{"compound": "Bi on Ta's site in amorphous Cu50Ta50", "system": "mean over sites", "method": "r²SCAN", "remark": "this method missed its lab check; a learned potential made the glass; some hops end in hardly any well; only 2 sites gave a value; sites were chosen for an easy hop of the host's atom", "ΔE_a vs Ta self-diffusion, vacancy hop (barrier difference − binding) [eV]": -0.85}
{"compound": "Pt_Ta in a-Ir45Ta55", "system": "mean over sites", "method": "RPBE on r2SCAN geometries", "remark": "the same calculation in r2SCAN missed its lab check; a learned potential made the glass; only 2 sites gave a value; sites were chosen for an easy hop of the host's atom", "ΔE_a vs Ta self-diffusion, vacancy hop (barrier difference − binding) [eV]": 0.27}